DFT results

| Compound | Space group | Theory | Result |
|---|---|---|---|
| tetragonal ordered Ta0.5Nb0.5C | I4_1/amd | r2SCAN meta-GGA | net magnetic moment μ 0.00 Bohr magnetons per atom |
| Ag3NbS4 | I-42m | vdW-DF-cx | atomic volume 20.9 Å3/atom |